Calculated properties

We ran strained cells' stresses (r2SCAN) on Cu2 Mg1 S4 Sn1 (space group Pmn2_1) (temperature: 300, bands: hse06, carriers: holes, doping: 19) and found that its longitudinal modulus M passed to AMSET is 105 GPa.